Calculated properties

Formula, Space group, Method, Result
monoclinic YInTe3, "Cm, monoclinic", r2SCAN+rVV10, cell volume per atom 35 Å³ per atom
cinnabar-type mercury selenide, "P3_221, trigonal", r2SCAN+rVV10, net spin moment 0.0 μB/atom
orthorhombic TiMo4Ga2, "Pmm2, orthorhombic", r2SCAN, cell volume per atom 15 Å³ per atom
triclinic Ta7C, "P-1, triclinic", r2SCAN, density 16.01 g cm⁻³; decomposition energy (negative if stable) 52 meV/atom; atomization energy per atom 8.13 eV atom⁻¹; N(EF) 0.89 per eV per atom
La2CuO4, P21/c, r2SCAN+U, formation energy per atom -2.9 eV atom⁻¹
rhombohedral V4C3N, "R-3m, rhombohedral", r2SCAN, cell volume per atom 9 Å³ per atom
tetragonal La2WO5, "P4/m, tetragonal", r2SCAN, formation energy per atom -3.2 eV atom⁻¹
monoclinic TlAsO3, "P2_1, monoclinic", r2SCAN, density 5.83 g cm⁻³; decomposition energy (negative if stable) 49 meV/atom; atomization energy per atom 3.90 eV atom⁻¹